First-principles data

According to r²SCAN (VASP, relaxed), a-Ti₀.₅₀(Si,Ge)0.50/Si₀.₅Ge₀.₅ contact sample #1 with Si-site B (plane 1, site #1, neighbors 1 × Ti, 1 × Ge, 3 × Si) has a segregation energy relative to the bulk of -0.364 eV, a change in electron barrier height (ΔΦB,n) of 0.242 eV and a dopant-induced volume change ΔV of -10.9 Å^3.
At the HSE06 + spin-orbit coupling level, sample 6 of the contact of amorphous Ti₀.₅₀Si₀.₅₀ on silicon with Si replaced by Ga at plane 4, site 1 (4 Si neighbours) shows a segregation energy relative to the bulk of -0.574 eV and a change in electron barrier height (ΔΦB,n) of 0.774 eV.
According to r²SCAN (our DFT code, unrelaxed), substitutional Ga on Si site 1 (1 Ge and 3 Si neighbors) in layer 1 of the a-Ti₀.₃₃(Si,Ge)0.67/Si₀.₅Ge₀.₅ interface (sample 3) has a segregation energy relative to the bulk of -0.159 eV and a change in electron barrier height (ΔΦB,n) of 0.436 eV.
According to r²SCAN (VASP, relaxed), sample 1 of the contact of amorphous Ti₀.₃₃Si₀.₆₇ on silicon with Si replaced by B at plane 3, site 1 (4 Si neighbours) has a segregation energy relative to the bulk of -0.39 eV, a change in electron barrier height (ΔΦB,n) of 0.385 eV and a dopant-induced volume change ΔV of -14.1 Å^3.
At the PET-MAD (a learned potential, unrelaxed) level, Se_Si at the a-Ti₀.₅₀Si₀.₅₀/Si contact (sample 13, plane 1, site 1, neighbours: 2 Ti, 3 Si) shows a segregation energy relative to the bulk of -1.64 eV.
According to HSE06 (VASP, unrelaxed), Al substituting for Ge in plane 5 (site 3, 1 Ge and 3 Si neighbors) at the a-Ti₀.₃₃(Si,Ge)0.67/Si₀.₅Ge₀.₅ interface, sample 4 has a segregation energy relative to the bulk of -0.454 eV and a change in electron barrier height (ΔΦB,n) of 1.14 eV.
At the HSE06 + spin-orbit coupling level, Sn for Si in the film (site 11, with 6 Ti and 2 Si as neighbours) at a contact of amorphous Ti0.62Si0.38 on Si, sample 2 shows a segregation energy relative to the bulk of 0.526 eV and a change in electron barrier height (ΔΦB,n) of 0.0158 eV.
According to PET-MAD (a learned potential, unrelaxed), a-Ti₀.₅₀Si₀.₅₀/Si (wide contact sample 7, dopant: S_Si, plane 4, site 8, NN: 4 Si) has a segregation energy relative to the bulk of -0.135 eV.
According to r²SCAN (VASP, relaxed, spin orbit: False), substitutional Sb on Si site 1 (1 Ge and 3 Si neighbors) in layer 4 of the a-Ti₀.₅₀(Si,Ge)0.50/Si₀.₅Ge₀.₅ interface (sample 2) has a segregation energy relative to the bulk of -0.397 eV, a change in electron barrier height (ΔΦB,n) of -0.465 eV and a dopant-induced volume change ΔV of 11.8 Å^3.
According to r²SCAN (VASP, relaxed), sample 7 of the contact of amorphous Ti₀.₅₀Si₀.₅₀ on silicon with Si replaced by P at plane 4, site 1 (4 Si neighbours) has a segregation energy relative to the bulk of -0.294 eV, a change in electron barrier height (ΔΦB,n) of -0.570 eV and a dopant-induced volume change ΔV of -1.07 Å^3.
According to PET-MAD (a learned potential, unrelaxed), wide sample 6 of the Si/amorphous Ti₀.₅₀Si₀.₅₀ interface with Al in place of Si at site 5 of layer 1 (surrounded by 1 Ti and 4 Si) has a segregation energy relative to the bulk of -0.466 eV.
According to r²SCAN (VASP, relaxed), sample 1 of the contact of amorphous Ti₀.₅₀Si₀.₅₀ on silicon with Si replaced by Sb at plane 2, site 1 (4 Si neighbours) has a segregation energy relative to the bulk of -0.699 eV, a change in electron barrier height (ΔΦB,n) of -0.0429 eV and a dopant-induced volume change ΔV of 10.1 Å^3.
At the PET-MAD (a learned potential, unrelaxed) level, S in a void of the film (site 3, with 2 Ti, 1 Ge and 2 Si as neighbours) at a contact of amorphous Ti0.50(Si,Ge)0.50 on Si0.5Ge0.5, sample 2 shows a segregation energy relative to the bulk of -0.615 eV.
According to r²SCAN (VASP, relaxed), substitutional As on Si site 2 (2 Ge and 2 Si neighbors) in layer 4 of the a-Ti₀.₆₂(Si,Ge)0.38/Si₀.₅Ge₀.₅ interface (sample 1) has a segregation energy relative to the bulk of -0.565 eV, a change in electron barrier height (ΔΦB,n) of -0.711 eV and a dopant-induced volume change ΔV of 2.76 Å^3.
According to r²SCAN (VASP, relaxed), substitutional In on Si site 1 (1 Ge and 3 Si neighbors) in layer 2 of the a-Ti₀.₃₃(Si,Ge)0.67/Si₀.₅Ge₀.₅ interface (sample 4) has a segregation energy relative to the bulk of -1.01 eV, a change in electron barrier height (ΔΦB,n) of 0.229 eV and a dopant-induced volume change ΔV of 8.11 Å^3.
According to r²SCAN (VASP, relaxed, spin orbit: False), In for Si in the film (site 1, with 3 Ti and 3 Si as neighbours) at a contact of amorphous Ti0.50Si0.50 on Si, sample 15 has a segregation energy relative to the bulk of -1.59 eV, a change in electron barrier height (ΔΦB,n) of -0.0339 eV and a dopant-induced volume change ΔV of 10.1 Å^3.